compound; symmetry; system; functional; remark; substitution energy [eV]
BiGa₄Sb₃; P-4m2; antimony-site phosphorus (P(Sb)) (site 2 of 2), site fraction 1/12; GGA-PBE; doubtful; -0.09
Au₃Cu intermetallic; P4/mmm; copper-site cadmium (Cd(Cu)), site fraction 1/8; DFT-LDA; doubtful: it includes the strain energy of another functional's geometry; -0.04
Al₃AsInPSb₂; Pmm2; arsenic-site silicon (Si(As)), site fraction 1/4; PBE+D3; doubtful: it includes the strain energy of another functional's geometry; 1.63
COWZr; R3m; zirconium-site niobium (Nb(Zr)), site fraction 1/7; GGA-PBEsol; -; 0.97
SiSn; R-3m; silicon-site gallium (Ga(Si)), site fraction 1/14; DFT-LDA; doubtful: it includes the strain energy of another functional's geometry; 0.14
TiMo₂TaS₈ (titanium molybdenum tantalum sulfide); Pmm2; sulfur-site phosphorus (P(S)) (next to 1 Mo and 2 Ti), site fraction 1/32; r²SCAN+D3(BJ)-ATM; doubtful: it includes the strain energy of another functional's geometry; 1.48
C₂PbSi; P-4m2; silicon-site indium (In(Si)), site fraction 1/8; PBE+D3(BJ); doubtful: it includes the strain energy of another functional's geometry; 2.35
BaPtP; P213; Sr substituting for Ba, 1 in 8; MACE-MPA-0 (machine-learned potential); -; -0.07
Li₃Zn intermetallic; Fm-3m; zinc-site arsenic (As(Zn)), site fraction 1/8; MACE-MPA-0 (machine-learned potential); -; -1.90
CoNiSi₄ (cobalt nickel silicide); P4/mmm; nickel-site iron (Fe(Ni)), site fraction 1/4; GGA-PBE; -; 0.21
TiMoTe4; P-6m2; Bi substituting for Mo, 1 in 4; rev-vdW-DF2; doubtful; 2.76
Ga4TeSe3; P3m1; Cl substituting for Se (site 2 of 3), 1 in 12; GGA-PBE; doubtful: it includes the strain energy of another functional's geometry; 0.53